First-principles data

hafnium(IV) oxide (HfO2) [P42/nmc], (101)-oriented surface, slab thickness = 14.6 Å by HISS+SOC -> electron affinity (EA) 1.66 eV [experimental value: HfO2 (phase not stated): electron affinity 2.7 eV]
Al3CuPd4(110) slab [P4/mmm], slab thickness = 10.7 Å by DFT-HSE06 (remark: doubtful: it includes the strain energy of another functional's geometry) -> E_surf 1.31 J m-2
CrB [Cmcm], (100) surface, 5.8 Å film by DFT-r2SCAN -> DOS within ~0.2 eV of E_F 0.814 states/eV per atom
WHfO4(110) slab [I41md], slab thickness = 7.2 Å by DFT-r2SCAN -> theoretical E_gap 0.30 eV
AcLi2BS4 [I-42m] by DFT-HSE06 -> theoretical largest spacing between adjacent energy levels near the Fermi level 2.833 eV, theoretical electronic gap between occupied and empty levels 2.833 eV
W2Nb3TaC3 [P3m1], neutral W on the Nb site (site 3 of 3), simulation box of 36 atoms by DFT-r2SCAN -> DOS within ~0.4 eV of E_F 0.364 states/eV per atom
W3Nb4(010) slab [Cm], slab thickness = 4.8 Å by EV93 -> theoretical E_gap 0.00 eV
ordered ZnSe0.125Te0.875 [Pmm2] by PET-OMat-S (machine-learned potential) -> Hill shear modulus 20.84 GPa, Hill Young's modulus E_H 53.96 GPa, Poisson's ratio from the Hill-averaged bulk and shear moduli 0.295, aggregate compressional wave velocity V_P 3.646 km s⁻¹, isotropic aggregate V_S 1.966 km s⁻¹, Debye temperature Θ_D from the average sound velocity 213.2 K
CuAu-type IrNb, Rh incorporated on the Nb sublattice, dopant: Rh, 25% by HISS -> DOS within ~0.4 eV of E_F 0.370 states/eV per atom
β-divanadium pentoxide [P21/m], Ir incorporated on the vanadium sublattice (4-fold site), 1 of 8 replaced by vdW-DF2 -> total spin magnetic moment of the cell 2 Bohr magnetons, maximum spin magnetic moment on a single atom 0.889 Bohr magnetons
In2Al3As5 [Cm], (010) surface, 8.3 Å film by DFT (LDA) -> ionisation energy 5.43 eV
TiTaCr4 [F-43m], neutral Ti-on-Cr antisite, 24-atom cell, from the pure elements by DFT-r2SCAN -> energy of formation 0.14 eV
PtRh2Mn3(10-10) slab [P-3m1], slab thickness = 3.7 Å by vdW-DF2 -> magnetic moment per atom 2.17 Bohr magnetons per atom
Ba2V2O5 [P4/mmm], neutral V vacancy, 36-atom cell by DFT-r2SCAN -> DOS within ~0.4 eV of E_F 0.283 states/eV per atom, spin polarization ratio near the Fermi energy 80.32 %, total spin magnetic moment of the cell 10.79 Bohr magnetons
La8P4S3 [C2/m], neutral La monovacancy (next to 3 P and 3 S), simulation box of 30 atoms by DFT-PBEsol -> DOS within ~0.4 eV of E_F 0.552 states/eV per atom
AlAuTe2 [I-42d] by N12 -> bulk modulus B 54 GPa
Al4Pd3Y2Mg [P-4m2], neutral Al monovacancy (site 1 of 3), simulation box of 30 atoms by DFT-r2SCAN -> average nearest-neighbor outward relaxation at the defect site -0.272 Å, maximum host-atom displacement 0.275 Å
AgAu3Sc2 [P4mm] by PET-OMAD-S (machine-learned potential) -> formation energy -0.74 eV atom⁻¹
Sn4Zn3CaSr2 [P-4m2], neutral Sn monovacancy (site 1 of 3), 30 atoms per supercell, pure elements as reference by DFT-PBEsol -> energy of formation 0.97 eV
HfZn2O4 [C2/m] by MS-B86bl -> formation energy -2.15 eV atom⁻¹
ordered In0.25Al0.75As0.5Sb0.5 [P-4m2], neutral As monovacancy, 32 atoms per supercell, pure elements as reference by TM (remark: doubtful: it includes the strain energy of another functional's geometry) -> energy of formation 3.13 eV
ordered Ga0.5Al0.5As0.125P0.125Sb0.75 [Cm] by PET-OMAD-S (machine-learned potential) -> formation energy -0.13 eV atom⁻¹
MnTl2SiSe4 [I-42m] by PET-OMat-S (machine-learned potential) (remark: not the ground state; without LO-TO splitting) -> ω_max(Γ) 392 cm^-1
chalcopyrite copper aluminium disulphide [I-42d], Cr incorporated on the Cu sublattice, 1 of 10 replaced by DFT-HSE06 -> theoretical largest spacing between adjacent energy levels near the Fermi level 2.093 eV, theoretical electronic gap between occupied and empty levels 2.093 eV, total spin magnetic moment of the cell 5 Bohr magnetons, maximum spin magnetic moment on a single atom 4.022 Bohr magnetons [experimental value: undoped CuAlS2 (chalcopyrite, I-42d): band gap 3.5 eV (direct)]